First-principles data

## Mg2ZnO3 (I4/mmm)
SCAN+rVV10 results
average volume per atom: 9 Å³/atom

## LaAgNiZn (R3m)
PET-OMat-S (machine-learned potential) results
average volume per atom: 21 Å³/atom

## Ti2AuC (P63/mmc)
PET-OMAD-S (machine-learned potential) results
average volume per atom: 13 Å³/atom

## CuAgSb (P4/nmm)
HSE06 hybrid DFT results
average volume per atom: 19 Å³/atom

## FePt2Ni (P4/mmm), biaxially strained by +1% in the (001) plane
PET-OMat-S (machine-learned potential) results
average volume per atom: 14 Å³/atom

## Sr2AgCd (Amm2)
r2SCAN meta-GGA results
average volume per atom: 34 Å³/atom

## K4GaBr5 (I4), biaxially strained by +1% in the (001) plane
GGA-PBEsol results
average volume per atom: 35 Å³/atom

## Ti2TaCu3 (P2/m)
MS1 results
average volume per atom: 14 Å³/atom